Calculations on Cs4Ag2PAs in #38 with PET-MAD-S 1.6 (machine-learned potential) yield a mean atomic volume of 35.9 Å³/atom.
With DFT (PBEsol), we obtain for Na4AuI2Cl in #2 a mean atomic volume of 28.6 Å³/atom.
With DFT (PBEsol), we obtain for SrMgZnF6 in #149 (-1% biaxial strain in the (0001) plane) a mean atomic volume of 13.8 Å³/atom.
With MACE-MPA-0 (machine-learned potential), we obtain for Co6Ag in #12 a mean atomic volume of 12.0 Å³/atom.